{"formula": "BiO₄Sc", "sg": "P2/c, #13", "xc": "DFT-r2SCAN", "n(O 2p) per atom summed over filled states": 5.0, "VBM-referenced center of mass of the occupied O 2p partial DOS [eV]": -1.87}
{"formula": "MgO₄V₂", "sg": "Cm, #8", "xc": "r²SCAN+U", "n(V 3d) per atom summed over filled states": 3.1, "VBM-referenced center of mass of the occupied V 3d partial DOS [eV]": -2.58, "n(O 2p) per atom summed over filled states": 5.2, "VBM-referenced center of mass of the occupied O 2p partial DOS [eV]": -4.54}
{"formula": "Hf₃Ni₂PtZn₃", "sg": "P-62m, #189", "xc": "DFT-r2SCAN", "n(Hf 5d) per atom summed over filled states": 3.3, "EF-referenced center of mass of the occupied Hf 5d partial DOS [eV]": -2.46, "n(Ni 3d) per atom summed over filled states": 8.8, "EF-referenced center of mass of the occupied Ni 3d partial DOS [eV]": -2.32, "n(Pt 5d) per atom summed over filled states": 9.1, "EF-referenced center of mass of the occupied Pt 5d partial DOS [eV]": -3.84}
{"formula": "Ba₈Rh₃S", "sg": "R-3m, #166", "xc": "r²SCAN+rVV10", "n(Ba 5p) per atom summed over filled states": 6.0, "EF-referenced center of mass of the occupied Ba 5p partial DOS [eV]": -13.96, "n(Rh 4d) per atom summed over filled states": 9.1, "EF-referenced center of mass of the occupied Rh 4d partial DOS [eV]": -1.70, "n(S 3p) per atom summed over filled states": 5.5, "EF-referenced center of mass of the occupied S 3p partial DOS [eV]": -3.59}
{"formula": "B₂GeNi₅Zn₂", "sg": "P4/mbm, #127", "xc": "DFT-r2SCAN", "n(Ni 3d) per atom summed over filled states": 8.9, "EF-referenced center of mass of the occupied Ni 3d partial DOS [eV]": -2.56, "n(Zn 3d) per atom summed over filled states": 10, "EF-referenced center of mass of the occupied Zn 3d partial DOS [eV]": -7.74, "n(Ge 4s) per atom summed over filled states": 1.5, "EF-referenced center of mass of the occupied Ge 4s partial DOS [eV]": -10.04}
{"formula": "AuCa₂NNi", "sg": "P4/mmm, #123", "xc": "DFT-r2SCAN", "n(Ni 3d) per atom summed over filled states": 8.7, "EF-referenced center of mass of the occupied Ni 3d partial DOS [eV]": -2.19, "n(Au 5d) per atom summed over filled states": 9.9, "EF-referenced center of mass of the occupied Au 5d partial DOS [eV]": -4.92, "n(N 2p) per atom summed over filled states": 4.6, "EF-referenced center of mass of the occupied N 2p partial DOS [eV]": -4.04}
{"formula": "keithconnite (Pd₂₀Te₇)", "xc": "DFT-r2SCAN", "n(Pd 4d) per atom summed over filled states": 9.4, "EF-referenced center of mass of the occupied Pd 4d partial DOS [eV]": -2.80, "n(Te 5s) per atom summed over filled states": 1.7, "EF-referenced center of mass of the occupied Te 5s partial DOS [eV]": -12.70, "n(Te 5p) per atom summed over filled states": 3.9, "EF-referenced center of mass of the occupied Te 5p partial DOS [eV]": -5.18}
{"formula": "AlCu₁₂Ga₃", "sg": "P4/mmm, #123", "xc": "DFT-r2SCAN", "n(Al 3p) per atom summed over filled states": 2.7, "EF-referenced center of mass of the occupied Al 3p partial DOS [eV]": -4.16}
{"formula": "Sr2Fe(CO3)F5", "sg": "P21/c", "xc": "r²SCAN+U", "n(F 2p) per atom summed over filled states": 5.7, "VBM-referenced center of mass of the occupied F 2p partial DOS [eV]": -3.34}
{"formula": "AuPtTi₂", "sg": "P4/mmm, #123", "xc": "DFT-r2SCAN", "n(Ti 3d) per atom summed over filled states": 2.9, "EF-referenced center of mass of the occupied Ti 3d partial DOS [eV]": -1.93, "n(Pt 5d) per atom summed over filled states": 8.9, "EF-referenced center of mass of the occupied Pt 5d partial DOS [eV]": -4.21, "n(Au 5d) per atom summed over filled states": 9.6, "EF-referenced center of mass of the occupied Au 5d partial DOS [eV]": -5.36}
{"formula": "wurtzite HgSe", "sg": "P63mc", "xc": "r²SCAN+rVV10", "n(Hg 5d) per atom summed over filled states": 10, "EF-referenced center of mass of the occupied Hg 5d partial DOS [eV]": -6.68, "n(Se 4p) per atom summed over filled states": 5.0, "EF-referenced center of mass of the occupied Se 4p partial DOS [eV]": -2.61}
{"formula": "Br₆IK₃", "sg": "P2₁/c, #14", "xc": "r²SCAN+rVV10", "n(K 3p) per atom summed over filled states": 6.0, "VBM-referenced center of mass of the occupied K 3p partial DOS [eV]": -12.12, "n(I 5p) per atom summed over filled states": 4.2, "n(Br 4p) per atom summed over filled states": 5.5, "VBM-referenced center of mass of the occupied Br 4p partial DOS [eV]": -1.36}